Mo₃Al (space group Pm3̄n), Heᵢ, another low-lying configuration, helium surrounded by 3 molybdenum and 1 aluminum atoms, 1.68 Å from the nearest aluminum position in the pristine host
functional: RPBE on rescaled r2SCAN geometries
remark: not checked against measurements
E − E_ref (no ZPE, ref. = most stable site in r2SCAN, with He adjacent to 3 Mo + 2 Al): 0.19 eV

Ni (space group Fm-3m), interstitial I, ferromagnetic, another low site, I takes a site of Ni and pushes that atom out, I next to 13 Ni, host Ni displaced off the lattice sites, 0.00 Å from the nearest ideal Ni site
functional: PBEsol on rescaled RPBE geometries
remark: not checked against measurements; the lowest interstitial has a host atom off its site, which may take a high barrier to reach; the small cell strains the interstitial, raising its energy
relative energy above the RPBE most stable site (I next to 12 Ni, host Ni displaced off the lattice sites), without zero-point energy: 0.05 eV

tantalum metal (Ta) (space group P4₂/mnm), Hᵢ, another low-energy configuration, H with 4 neighboring Ta, 1.93 Å from the closest Ta site of the perfect crystal
functional: RPBE on rescaled r2SCAN geometries
remark: not checked against measurements
energy relative to the most stable r2SCAN site (H with 4 Ta neighbors) excluding zero-point energy: 0.06 eV